DFT results

* InSn3Bi(010) [P2_1/m, #11], 8.0 Å film: PBEsol+D3(BJ) (remark: doubtful: the cells may differ in a second way, such as a distortion that only some of them made, so their differences needn't come from the stated change) vacuum work function 4.13 eV